First-principles data

Pt(110) grown on YCrO3(001) | r²SCAN+rVV10 | shortest distance across: 1.99 Å | interface dipole: 0.762 eV
Ti(0001) on a cubic CuI(111)A substrate, fit 2 | r²SCAN+rVV10 with HSE06 band edges (remark: this method failed a lab check: a barrier's change between two metals on one substrate) | electron barrier: 0.648 eV | hole barrier: 1.91 eV
P63/mmc Nb4AlC3(0001) on Fm-3m MgS(100) | r²SCAN+rVV10 | shortest distance across: 2.70 Å | interface dipole: 2.01 eV
a-SiO2 with a CoZr metal gate | r²SCAN with HSE06 band edges (remark: a learned potential made the glass; doubtful) | hole barrier: 5.81 eV